La3Y2Se6 [C2/m], S substituting for Se (next to 3 Y), 1 in 18
functional: HSE06+D3(BJ)
DOS near EF (about ±0.4 eV): 0.257 states/eV per atom

HfZrPd2Ge2 [#8]
functional: DFT-PBEsol
DOS near EF (about ±0.4 eV): 0.279 states/eV per atom
E_mix (ref. ZrPdGe and HfPdGe, both P63mc): -1.112 meV per atom

Ta3NbRu2 [#38]
functional: DFT-PBEsol
remark: doubtful: the average over energy may be far from the value at the Fermi level itself, and can even change the other way
DOS near EF (about ±0.4 eV): 0.815 states/eV per atom

Ti3Sb [I4/mcm]
functional: DFT (LDA)
DOS near EF (about ±0.4 eV): 1.092 states/eV per atom